First-principles data

When the O atom (of those within 4 Å) whose 1s level changes most at interstitial H (charge -1) in low-density amorphous InGaZnO4 (4.75 g/cm³) is calculated with LAK on r²SCAN geometries (remark: such values missed their lab check; a learned potential made the glass; some sites aren't minima in HSE06; some sites include a lasting rearrangement of the glass; most sites probably have a lower form), the average absolute ¹⁷O quadrupole coupling constant C_Q for the 3 sites where O is bonded to 2 In and 2 Ga is 2.65 MHz, the size of the quadrupole coupling C_Q of ¹⁷O (mean over the 3 sites where it's bonded to 2 In, 1 Ga and 1 Zn) is 2.95 MHz, the average absolute ¹⁷O quadrupole coupling constant C_Q for the 4 sites where O is bonded to 2 In and 1 Zn is 3.93 MHz and the size of the quadrupole coupling C_Q of ¹⁷O (mean over the 7 sites where it's bonded to 1 In, 1 Ga and 1 Zn) is 4.16 MHz.